HSE06 gives trigonal Ga2Ca2Se2S3 (P-3m1) a theoretical direct band gap of 1.90 eV and a theoretical band gap with SOC of 1.85 eV.